Computed values

tetragonal B2 Co1 Fe1 Y1(001) surface [I-4m2], terminated by a half-occupied layer of Y over B | r2SCAN meta-GGA | WF: 1.93 eV
cubic La3 Sn1(100) surface [Pm-3m], terminated by 2 La over LaSn | r2SCAN meta-GGA | WF: 3.32 eV
monoclinic Pt1 Se7 Ta2(100) surface [C2/m], terminated by Se over Se and Se | r2SCAN+rVV10 | WF: 5.22 eV
Heusler ScNi₂Al(100) surface, terminated by a half-occupied layer of Ni over ScAl | r2SCAN meta-GGA | WF: 4.26 eV